[DFT (PBEsol)] In3BN2P2 (space group P-4m2) (remark: without LO-TO splitting): top optical phonon = 635 cm⁻¹
[DFT-LDA] BaMgTe2 (space group R-3m) (remark: without LO-TO splitting): top optical phonon = 212 cm⁻¹